The complex formed by Bi at a substitutional site and S at a substitutional site in Si was studied in hybrid DFT (HSE06) (remark: shallow levels aren't counted), where its maximum stable defect charge q equals 1 e and its lowest stable charge state equals 0 e.
The complex formed by a Mg dopant on a Ga site and a S dopant on an O site in monoclinic Ga2O3 was studied in hybrid DFT (HSE06) (remark: Mg_Ga–S_O(+5) has rearranged away from the named sites; Mg_Ga–S_O(+5) may not be converged; shallow levels aren't counted), where its maximum stable defect charge q equals 5 e.
Within hybrid DFT (HSE06), B on C's site next to Ge on Si's site in 4H-SiC (P63mc) (remark: shallow levels aren't counted) is found to have a maximum stable defect charge q of 1 e and a lowest stable charge state of -1 e.
The complex formed by a Ca dopant on a Zr site and an Y dopant on a Zr site in monoclinic ZrO2 was studied in hybrid DFT (HSE06) (remark: the host may rearrange around Ca_Zr–Y_Zr(0); shallow levels aren't counted), where its maximum stable defect charge q equals 0 e.